HISS predicts that a (010)-oriented dimolybdenum carbide surface (Pnnm) (10.4 Å film) has an E_vac − EF of 3.7 eV. In experiments on Mo2C (phase not stated), the work function is 4.74 eV.